Calculated properties

## PbCdSSe (R3m), (11-20) surface, 10.4 Å film
r²SCAN+rVV10 results
ionization potential: 5.38 eV

## GaInCu$_{2}$O$_{4}$(10-10) slab (P-3m1), t$_{film}$ = 10.9 Å
DFT (PBEsol) results
ionization potential: 5.08 eV

## PdPtS$_{4}$ (P2/m), nanosheet, layer count 2
PBE+D3(BJ) results
ionization potential: 5.45 eV

## Al$_{2}$NP(11-20) slab (R3m), t$_{film}$ = 6.9 Å
TPSS results
ionization potential: 5.29 eV

## MoW$_{2}$S$_{6}$ (Cm), nanosheet, 1L nanosheet
AM05 results
ionization potential: 5.83 eV

## scheelite VLuO$_{4}$(001) slab, t$_{film}$ = 11.0 Å
DFT (PBE) results
ionization potential: 7.37 eV

## GaSe, nanosheet
DFT (PBEsol) results
ionization potential: 5.85 eV

## GaN(10-10) slab, t$_{film}$ = 5.5 Å
DFT-LDA results
ionization potential: 6.07 eV
observed: GaN (P63mc): ionisation energy 7.5 eV (p-type; sum of electron affinity and band gap)